Simulation summary

* 3C-SiC [F-43m], Se on C's site, charge +1, 1 unpaired electron, no free-carrier scattering, 1e20 defects/cm³: r2SCAN + T-matrix and Boltzmann transport (remark: this method missed its lab check on dopants that give free carriers; the defect's scattering is probably a little low; leaves out scattering by the defect's spin or reorientation; sensitive to a small gap between the defect's levels) avg. phonon-defect scattering rate (ΔIFC only, f = 2 THz) 0.044 ns⁻¹, avg. phonon-defect scattering rate (ΔIFC only, f = 3 THz) 0.28 ns⁻¹, avg. phonon-defect scattering rate (ΔIFC only, f = 4 THz) 1.2 ns⁻¹, avg. phonon-defect scattering rate (ΔIFC only, f = 6 THz) 13 ns⁻¹, avg. phonon-defect scattering rate (ΔIFC only, f = 8 THz) 130 ns⁻¹, avg. phonon-defect scattering rate (ΔIFC only, f = 12 THz) 73 ns⁻¹
* wurtzite AlN, palladium at the aluminum position, neutral, 3 unpaired electrons, 1e20 defects/cm³: PBEsol (partly with r2SCAN force constants) + T-matrix and Boltzmann transport (remark: the same calculation in r2SCAN missed its lab check; leaves out scattering by the defect's spin or reorientation) avg. phonon-defect scattering rate (ΔIFC only, f = 2 THz) 0.39 ns⁻¹, avg. phonon-defect scattering rate (ΔIFC only, f = 3 THz) 2.5 ns⁻¹, avg. phonon-defect scattering rate (ΔIFC only, f = 4 THz) 15 ns⁻¹, avg. phonon-defect scattering rate (ΔIFC only, f = 6 THz) 150 ns⁻¹, avg. phonon-defect scattering rate (ΔIFC only, f = 8 THz) 92 ns⁻¹, avg. phonon-defect scattering rate (ΔIFC only, f = 12 THz) 69 ns⁻¹
* zinc blende GaAs, germanium at the gallium position, charge +1, no free-carrier scattering, 1e20 defects/cm³: HSE06 (partly with r2SCAN force constants) + T-matrix and Boltzmann transport (remark: the same calculation in r2SCAN missed its lab check on dopants that give free carriers; the defect's scattering is probably a little low) avg. phonon-defect scattering rate (ΔIFC only, f = 0.5 THz) 0.00093 ns⁻¹, avg. phonon-defect scattering rate (ΔIFC only, f = 1 THz) 0.017 ns⁻¹, avg. phonon-defect scattering rate (ΔIFC only, f = 1.5 THz) 0.15 ns⁻¹, avg. phonon-defect scattering rate (ΔIFC only, f = 2 THz) 2.1 ns⁻¹, avg. phonon-defect scattering rate (ΔIFC only, f = 3 THz) 6.6 ns⁻¹, avg. phonon-defect scattering rate (ΔIFC only, f = 4 THz) 0.69 ns⁻¹
* diamond cubic Si [No. 227], copper interstitial, charge +1, no free-carrier scattering, 1e20 defects/cm³: HSE06 (partly with r2SCAN force constants) + T-matrix and Boltzmann transport (remark: the same calculation in r2SCAN missed its lab check on dopants that give free carriers) avg. phonon-defect scattering rate (ΔIFC only, f = 1 THz) 0.011 ns⁻¹, avg. phonon-defect scattering rate (ΔIFC only, f = 1.5 THz) 0.065 ns⁻¹, avg. phonon-defect scattering rate (ΔIFC only, f = 2 THz) 0.26 ns⁻¹, avg. phonon-defect scattering rate (ΔIFC only, f = 3 THz) 7.2 ns⁻¹, avg. phonon-defect scattering rate (ΔIFC only, f = 4 THz) 50 ns⁻¹, avg. phonon-defect scattering rate (ΔIFC only, f = 6 THz) 22 ns⁻¹
* ZB InP, gold at the indium position, neutral, 2 unpaired electrons, 1e20 defects/cm³: PBEsol (partly with r2SCAN force constants) + T-matrix and Boltzmann transport (remark: the same calculation in r2SCAN missed its lab check; leaves out scattering by the defect's spin or reorientation; from a small supercell, whose images affect the defect strongly; sensitive to a small gap between the defect's levels) avg. phonon-defect scattering rate (ΔIFC only, f = 0.5 THz) 1.3 ns⁻¹, avg. phonon-defect scattering rate (ΔIFC only, f = 1 THz) 93 ns⁻¹, avg. phonon-defect scattering rate (ΔIFC only, f = 1.5 THz) 58 ns⁻¹, avg. phonon-defect scattering rate (ΔIFC only, f = 2 THz) 65 ns⁻¹, avg. phonon-defect scattering rate (ΔIFC only, f = 3 THz) 6.0 ns⁻¹
* 3C-GaP, magnesium at the gallium position, charge -1, no free-carrier scattering, 1e20 defects/cm³: r2SCAN + T-matrix and Boltzmann transport (remark: this method missed its lab check on dopants that give free carriers; the defect's scattering is probably a little low) avg. phonon-defect scattering rate (ΔIFC only, f = 0.5 THz) 0.0077 ns⁻¹, avg. phonon-defect scattering rate (ΔIFC only, f = 1 THz) 0.13 ns⁻¹, avg. phonon-defect scattering rate (ΔIFC only, f = 1.5 THz) 0.91 ns⁻¹, avg. phonon-defect scattering rate (ΔIFC only, f = 2 THz) 6.2 ns⁻¹, avg. phonon-defect scattering rate (ΔIFC only, f = 3 THz) 52 ns⁻¹
* diamond (C), nitrogen interstitial, charge +1, no free-carrier scattering, 1e20 defects/cm³: HSE06 (partly with r2SCAN force constants) + T-matrix and Boltzmann transport (remark: the same calculation in r2SCAN missed its lab check on dopants that give free carriers; from a small supercell, whose images affect the defect strongly) avg. phonon-defect scattering rate (ΔIFC only, f = 4 THz) 1.6 ns⁻¹, avg. phonon-defect scattering rate (ΔIFC only, f = 6 THz) 11 ns⁻¹, avg. phonon-defect scattering rate (ΔIFC only, f = 8 THz) 54 ns⁻¹, avg. phonon-defect scattering rate (ΔIFC only, f = 12 THz) 260 ns⁻¹, avg. phonon-defect scattering rate (ΔIFC only, f = 16 THz) 150 ns⁻¹, avg. phonon-defect scattering rate (ΔIFC only, f = 24 THz) 100 ns⁻¹
* rhombohedral ZnInGaO₄ [No. 160], hafnium at the zinc position, ordered model, charge +2, no free-carrier scattering, 1e20 defects/cm³: PBEsol (partly with r2SCAN force constants) + T-matrix and Boltzmann transport (remark: the same calculation in r2SCAN missed its lab check on dopants that give free carriers; the defect's scattering is probably a little low; the real, disordered material conducts heat much less well) avg. phonon-defect scattering rate (ΔIFC only, f = 0.5 THz) 0.012 ns⁻¹, avg. phonon-defect scattering rate (ΔIFC only, f = 1 THz) 0.18 ns⁻¹, avg. phonon-defect scattering rate (ΔIFC only, f = 1.5 THz) 1.1 ns⁻¹, avg. phonon-defect scattering rate (ΔIFC only, f = 2 THz) 7.4 ns⁻¹, avg. phonon-defect scattering rate (ΔIFC only, f = 3 THz) 23 ns⁻¹, avg. phonon-defect scattering rate (ΔIFC only, f = 4 THz) 34 ns⁻¹
* zinc blende Ge₀.₅Si₀.₅ [No. 216], hydrogen interstitial, ordered model, charge +1, no free-carrier scattering, 1e20 defects/cm³: HSE06 (partly with r2SCAN force constants) + T-matrix and Boltzmann transport (remark: the same calculation in r2SCAN missed its lab check on dopants that give free carriers; the real, disordered material conducts heat much less well; rough, as an atom is too loosely held to be harmonic) avg. phonon-defect scattering rate (ΔIFC only, f = 0.5 THz) 0.0019 ns⁻¹, avg. phonon-defect scattering rate (ΔIFC only, f = 1 THz) 0.033 ns⁻¹, avg. phonon-defect scattering rate (ΔIFC only, f = 1.5 THz) 0.27 ns⁻¹, avg. phonon-defect scattering rate (ΔIFC only, f = 2 THz) 6.7 ns⁻¹, avg. phonon-defect scattering rate (ΔIFC only, f = 3 THz) 46 ns⁻¹, avg. phonon-defect scattering rate (ΔIFC only, f = 4 THz) 16 ns⁻¹
* cubic BN [No. 216], magnesium at the boron position, charge -1, no free-carrier scattering, 1e20 defects/cm³: r2SCAN + T-matrix and Boltzmann transport (remark: this method missed its lab check on dopants that give free carriers; the defect's scattering is probably a little low) avg. phonon-defect scattering rate (ΔIFC only, f = 3 THz) 0.17 ns⁻¹, avg. phonon-defect scattering rate (ΔIFC only, f = 4 THz) 0.58 ns⁻¹, avg. phonon-defect scattering rate (ΔIFC only, f = 6 THz) 3.7 ns⁻¹, avg. phonon-defect scattering rate (ΔIFC only, f = 8 THz) 19 ns⁻¹, avg. phonon-defect scattering rate (ΔIFC only, f = 12 THz) 230 ns⁻¹, avg. phonon-defect scattering rate (ΔIFC only, f = 16 THz) 130 ns⁻¹
* β-Ga2O3 [C2/m], Co on Ga's site, octahedral Ga site, neutral, 1e20 defects/cm³: PBEsol (partly with r2SCAN force constants) + T-matrix and Boltzmann transport (remark: the same calculation in r2SCAN missed its lab check) avg. phonon-defect scattering rate (ΔIFC only, f = 1.5 THz) 0.42 ns⁻¹, avg. phonon-defect scattering rate (ΔIFC only, f = 2 THz) 1.6 ns⁻¹, avg. phonon-defect scattering rate (ΔIFC only, f = 3 THz) 5.7 ns⁻¹, avg. phonon-defect scattering rate (ΔIFC only, f = 4 THz) 24 ns⁻¹, avg. phonon-defect scattering rate (ΔIFC only, f = 6 THz) 52 ns⁻¹
* corundum (Al₂O₃), iron interstitial, charge +2, no free-carrier scattering, 1e20 defects/cm³: r2SCAN + T-matrix and Boltzmann transport (remark: this method missed its lab check on dopants that give free carriers; the defect's scattering is probably a little low) avg. phonon-defect scattering rate (ΔIFC only, f = 2 THz) 0.76 ns⁻¹, avg. phonon-defect scattering rate (ΔIFC only, f = 3 THz) 3.9 ns⁻¹, avg. phonon-defect scattering rate (ΔIFC only, f = 4 THz) 13 ns⁻¹, avg. phonon-defect scattering rate (ΔIFC only, f = 6 THz) 90 ns⁻¹, avg. phonon-defect scattering rate (ΔIFC only, f = 8 THz) 170 ns⁻¹, avg. phonon-defect scattering rate (ΔIFC only, f = 12 THz) 190 ns⁻¹